r²SCAN run on Mn_Rh at the Σ3 (112)[1-10] STGB in CsCl-type RhAl, on a Rh site at a distance of 1.4 Å from the grain boundary plane, 1 solute atom per 0.87 nm² of boundary (remark: not checked against measurements) finished: E_seg relative to a substitutional site in bulk RhAl (negative if bound) = -0.39 eV